Calculated properties

With HISS, we obtain for the (110) surface of Sn4GeSe5 (I4) (13.1 Å film) (remark: doubtful: it includes the strain energy of another functional's geometry) a surface energy of 0.1 J/m². Calculations on Bi2 Cu1 U1 (100) (No. 129) (9.0 Å film) with HSE (remark: not the ground state; doubtful: it includes the strain energy of another functional's geometry) yield a surface energy of 0.5 J/m². With r²SCAN, we obtain for Au1 Cu8 Ni2 (001) (No. 12) (11.0 Å film) a surface energy of 2.2 J/m². Calculations on Hg1 Se4 Zn3 (11-20) (No. 156) (6.1 Å film) with PET-OMAD-S (machine-learned potential) yield a surface energy of 0.3 J/m². With GGA-PBEsol, we obtain for F6 K3 La1 (010) (No. 12) (10.0 Å film) a surface energy of 0.3 J/m². With BLYP, we obtain for Ag2 Mg1 Se4 Te1 (110) (No. 74) (11.1 Å film) (remark: doubtful: it includes the strain energy of another functional's geometry) a surface energy of 0.0 J/m². Calculations on O4 Sn1 V1 (100) (No. 109) (9.8 Å film) with HSE (remark: doubtful: it includes the strain energy of another functional's geometry) yield a surface energy of 0.8 J/m². With r2SCAN+rVV10, we obtain for Ag1 Ca4 Pd1 (101) (No. 124) (9.5 Å film) (remark: doubtful: it includes the strain energy of another functional's geometry) a surface energy of 0.7 J/m².